DFT results

Compound & Symmetry & Case & Theory & Remark & Result \\
\hline
cadmium manganese sulfide Cd$_{2}$MnS$_{3}$ & No. 186 & under biaxial strain of +2% in the (11-20) plane & r2SCAN meta-GGA & not the ground state & largest single-site spin moment (m$_{max}$) 4.456 μB; total energy per atom referenced to zero strain 4.989 meV/atom; average in-plane stress (tensile positive) 1.679 GPa \\
MgGeSb2 & I-42d & at 1.5 GPa & GGA-PBEsol & - & lowest zone-center optical phonon frequency (negative if imaginary) 28.07 cm^-1 \\
La3In2 & Immm & - & HSE06 hybrid DFT & - & lowest zone-center optical phonon frequency (negative if imaginary) 10.19 cm^-1 \\
Sb3GaS4Te2 & Cm & - & revTPSS & doubtful: it includes the strain energy of another functional's geometry & formation energy -0.13 eV per atom \\
calcium iridium germanide CaIrGe$_{3}$ & No. 107 & - & GGA-PBEsol & - & lowest zone-center optical phonon frequency (negative if imaginary) 92.78 cm^-1; e-ph resistivity at room temperature (I ∥ ab) 35.15 μΩ·cm; phonon resistivity ρ$_{ph}$ parallel to c at room temperature 22.97 μΩ·cm; λ 0.471; 300 K electron mean free path 7.102 nm \\
Ge3 S3 Se2 Sn3 Te1 & No. 8 & - & HSE06 hybrid DFT & doubtful: it includes the strain energy of another functional's geometry & mixing energy relative to SnGeSTe and SnGeSSe in the R3m structure 0.696 meV/atom \\
hafnium niobium silicide HfNbSi & No. 46 & with the lattice vectors of HfWSi & HISS & - & theoretical E$_{g}$ 0.00 eV \\
calcium magnesium bismuth bromide CaMgBiBr & No. 166 & - & PET-MAD-S 1.6+D3(BJ) (machine-learned potential) & without LO-TO splitting & maximum zone-center phonon frequency (no LO-TO splitting) 243 cm^-1 \\
Ta-Ru-Al compound TaRu$_{4}$Al$_{3}$ & No. 47 & - & GGA-PBEsol & - & intrinsic resistivity at 300 K 12.7 μΩ·cm \\
cesium potassium sodium telluride CsKNa$_{2}$Te$_{2}$ & No. 99 & - & mBEEF & doubtful & m$_{h}$* (harmonic average over directions) 1.170 m_e \\
yttrium scandium nitride YScN$_{2}$ & No. 59 & under biaxial strain of +0.75% in the (001) plane & GGA-PBEsol & without LO-TO splitting & maximum zone-center phonon frequency (no LO-TO splitting) 572 cm^-1 \\
Sr2TiPbO6 & Fm-3m & on the lattice of Ba2TiPbO6 & GGA-PBEsol & - & theoretical direct band gap 1.646 eV \\
Cd5Hg2S6Se & Imm2 & -1% uniaxial strain along [100] & GGA-PBEsol & - & lowest zone-center optical phonon frequency (negative if imaginary) 20.00 cm^-1 \\
Be1 Ge2 Mg1 P4 & No. 82 & - & HSE06 hybrid DFT & - & theoretical direct band gap 2.012 eV \\
Mg1 S1 Se1 Zn1 & No. 25 & under biaxial strain of +2% in the (001) plane & MS0 & - & cell volume per atom 23.2 Å^3/atom \\
LaIn2Al & P4/mmm & - & GGA-PBEsol & without LO-TO splitting & maximum zone-center phonon frequency (no LO-TO splitting) 204 cm^-1 \\
NaLiHgF6 & P312 & - & HSE06 hybrid DFT & - & cell volume per atom 13.7 Å^3/atom \\
Ti-Ag compound TiAg & No. 123 & - & GGA-PBEsol & - & theoretical E$_{g}$ 0.00 eV \\
Mg-Hf-Pt-Zn compound MgHfPtZn & No. 216 & - & GGA-PBEsol & - & elastic-constant Debye temperature T$_{D}$ 270.8 K \\
L10 TaIr & - & - & r2SCAN meta-GGA & - & lowest zone-center optical phonon frequency (negative if imaginary) 124.6 cm^-1 \\
titanium nitride Ti$_{3}$N & No. 167 & - & GGA-PBEsol & - & elastic modulus C$_{33}$ 290.5 GPa; elastic modulus C$_{44}$ 88.66 GPa; ν$_{VRH}$ 0.282; longitudinal sound speed in the polycrystalline material 7.596 km s⁻¹; transverse elastic wave velocity in the polycrystal 4.188 km s⁻¹; elastic-constant Debye temperature T$_{D}$ 584.6 K \\
Br4 Se4 Ti1 Zr1 & No. 5 & - & r²SCAN+D3(BJ) & - & mass density 4.844 g cm⁻³; avg. NN distance r$_{NN}$ 2.510 Å; lattice parameter a 6.713 Å; unit-cell edge length b 12.20 Å; unit-cell parameter c 7.026 Å; conventional-cell β 112.7 degrees \\
Cu-Ni compound Cu$_{5}$Ni & No. 123 & - & PBEsol+DMFT & - & maximum long-time d-shell magnetic moment in the paramagnetic phase 0.192 μB; highest instantaneous on-site magnetic moment of the d electrons 0.976 μB; quasiparticle mass enhancement 1.383 \\
Ge8 Pb1 Si3 & No. 156 & strained +1.5% in shear between [1-100] and [11-20] & LAK & - & total energy per atom referenced to zero strain 0.906 meV/atom; shear stress τ 0.783 GPa \\
tantalum niobium vanadium nitride Ta$_{2}$Nb$_{2}$VN$_{5}$ & No. 187 & - & PET-OMat-S (machine-learned potential) & without LO-TO splitting & maximum zone-center phonon frequency (no LO-TO splitting) 658 cm^-1 \\
Al1 Ga3 Ge1 Sb2 Te1 & No. 8 & - & GGA-PBEsol & - & bulk modulus B 52 GPa \\
Ag2 Cd1 Se3 Si1 Te1 & No. 8 & under biaxial strain of -3% in the (100) plane & GGA-PBEsol & - & total energy per atom referenced to zero strain 9.299 meV/atom; average in-plane stress (tensile positive) -1.807 GPa \\
Cu-In compound CuIn$_{2}$ & No. 225 & - & TM & - & cell volume per atom 20.1 Å^3/atom \\
Ru2SiP & P4/mmm & - & PBEsol+DMFT & - & maximum long-time d-shell magnetic moment in the paramagnetic phase 0.070 μB; highest instantaneous on-site magnetic moment of the d electrons 1.456 μB; quasiparticle mass enhancement 1.095 \\
Li2ZrI6 & R-3 & - & PET-OMAD-S+D3(BJ) (machine-learned potential) & - & elastic modulus C$_{44}$ 11.28 GPa; ν$_{VRH}$ 0.228 \\
Cs2 F4 O2 Os1 & No. 12 & - & AM05 & - & theoretical E$_{g}$ 1.25 eV \\
indium aluminum telluride InAlTe$_{2}$ & No. 140 & - & r2SCAN meta-GGA & - & cell volume per atom 31.3 Å^3/atom \\